DFT results

Rb3LaF6 (R3) / hybrid DFT (HSE06) / theoretical direct band gap: 7.98 eV
Cl1 F3 O1 (#8) / DFT (r2SCAN) / mass per unit volume: 2.39 g/cm³ / ΔE vs. competing phases: 29 meV/atom / cohesive energy: 1.87 eV atom⁻¹
Br1 Dy1 S1 (#166) / DFT (PBE) (remark: 4f moments left out) / magnetic moment: 0.0 Bohr magnetons per atom
Cu2B2SeS3 (C2) / PBEsol, fully quasi-harmonic / fully quasi-harmonic average linear thermal expansivity at 300 K using the PBEsol functional: 8.1 ×10⁻⁶ K⁻¹
Au3 Na1 Sn2 (#15) / DFT (r2SCAN) / theoretical Eg: 0.0 eV
Ca2 O12 Zr5 (#1) / DFT (PBE) / average volume per atom: 13 Å3/atom
Li1 Na5 O2 S1 (#123) / r2SCANh / theoretical direct band gap: 2.68 eV / mass per unit volume: 1.89 g/cm³ / ΔE vs. competing phases: 51 meV/atom
F12 Mn3 Na2 (#35) / r2SCAN+U / average volume per atom: 13 Å3/atom
Cl3 Cr1 K4 Se2 (#166) / DFT (r2SCAN) (remark: the magnetic order is undecided) / largest atomic magnetic moment: 3.16 μ_B / μ_0M_s: 0.13 T / E(lowest non-FM order) − E(FM): 0.0 meV per magnetic atom
Ta2B (I4/mcm) / DFT (PBE) / magnetic moment: 0.0 Bohr magnetons per atom
Ge3 La4 Sr1 (#188) / DFT (r2SCAN) / magnetic moment: 0.0 Bohr magnetons per atom
Fe2 Li11 N7 (#1) / DFT (r2SCAN) / magnetic moment: 0.0 Bohr magnetons per atom